First-principles data

Q: What does DFT-r2SCAN give for CrS2Sn in R-3m, rhombohedral (remark: not the ground state)?
A: The N(E) within ~0.2 eV of EF is 0.308 states/eV per atom, the ⟨vF⟩ is 5.346 10⁵ m/s, the spin polarization near the Fermi level is 57.32 % and the highest spin magnetic moment among all atomic sites is 2.849 μ_B.

Task: estimate the DFT-HSE06 result for Mn2Bi in P4/nmm (remark: not the ground state).
Answer: N(E) within ~0.2 eV of EF 0.247 states/eV per atom, spin polarization near the Fermi level -2.59 % and highest spin magnetic moment among all atomic sites 4.541 μ_B

Q: What does WC give for IrPt2W3 in P4/mmm, tetragonal (remark: doubtful: the average over energy may be far from the value at the Fermi level itself, and can even change the other way)?
A: The N(E) within ~0.2 eV of EF is 0.692 states/eV per atom.

Q: What does HISS give for Rh3AsP in I212121 (+1.6% biaxial strain in the (100) plane)?
A: The N(E) within ~0.2 eV of EF is 0.312 states/eV per atom, the total energy per atom referenced to zero strain is 7.943 meV/atom and the avg. in-plane stress (+ = tension) is 5.482 GPa.

Task: estimate the DFT-r2SCAN result for CuSnBiTe in R3m.
Answer: N(E) within ~0.2 eV of EF 0.111 states/eV per atom

Task: estimate the DFT (LDA) result for CrGa2S4 in P-3m1, trigonal (ε_biax = +1.5% in the (0001) plane, all other strains zero).
Answer: N(E) within ~0.2 eV of EF 0.595 states/eV per atom, spin polarization near the Fermi level 54.46 % and highest spin magnetic moment among all atomic sites 2.966 μ_B

Task: estimate the WC result for Ir2RhZn in I-4m2, tetragonal.
Answer: N(E) within ~0.2 eV of EF 0.635 states/eV per atom and ⟨vF⟩ 4.066 10⁵ m/s

Task: estimate the optB88-vdW result for B4HfW3 in Pmm2, orthorhombic.
Answer: N(E) within ~0.2 eV of EF 0.334 states/eV per atom

Q: What does HISS+SOC give for NbMoSe3Te in P3m1?
A: The N(E) within ~0.2 eV of EF is 0.365 states/eV per atom.

Q: What does DFT (LDA) give for NbW in P4/nmm, tetragonal?
A: The N(E) within ~0.2 eV of EF is 0.547 states/eV per atom and the ⟨vF⟩ is 7.830 10⁵ m/s.

Q: What does DFT-r2SCAN give for Ag5Hf in P4/mmm, tetragonal (+1% (001) biaxial strain)?
A: The N(E) within ~0.2 eV of EF is 0.543 states/eV per atom and the avg. in-plane stress (+ = tension) is 0.754 GPa.

Q: What does DFT-PBEsol give for AgHfPdPt in I-4m2, tetragonal?
A: The N(E) within ~0.2 eV of EF is 0.341 states/eV per atom, the ⟨vF⟩ is 5.861 10⁵ m/s, the arithmetic mean of the Voigt and Reuss shear moduli is 80.23 GPa, the modulus of elasticity (Hill average) is 211.8 GPa, the elastic constant C11 is 256.0 GPa and the elastic constant C12 is 157.2 GPa.